Computed values

According to DFT (PBEsol), rhombohedral CHfTiW (R3m, rhombohedral) has a calculated density of 11.84 g/cm³, a mean nearest-neighbour distance of 2.346 Å, a unit-cell edge length a of 3.044 Å, a lattice parameter c of 22.13 Å and an average distance from the Ti site to its 6 nearest neighbors of 2.980 Å.